Formula, Space group, Case, Theory, Remark, Result
4H-SiC, -, "substitutional aluminum on the silicon site (Al(Si)), 4H polytype, charge 0, spin 1/2, on the hexagonal site of Si, about C1 symmetry, nucleus: C with 4 Si at 1.89 to 1.90 Å, 6.25 Å from the atom with the most spin", DD-PBE0 on HSE06 geometries, "the cell is far too small for this state; sensitive to the k-mesh; rough, as it's sensitive to the k-mesh", isotropic ¹³C hyperfine coupling a 2.91 MHz; axial ¹³C hyperfine coupling b (A∥ = a + 2b) 4.86 MHz
C, Fd-3m, "Al on C's site next to N on C's site, charge +1, spin 1/2, about Cs symmetry, nucleus: C with 4 C at 1.50 to 1.56 Å, 1.5 Å from the atom with the most spin, mean of 2 alike", PBEsol on HSE06 geometries, probably depends on the cell's size, isotropic ¹³C hyperfine coupling a -3.36 MHz; axial ¹³C hyperfine coupling b (A∥ = a + 2b) 1.82 MHz; net spin on the atom (in its Voronoi cell) 0.010 electrons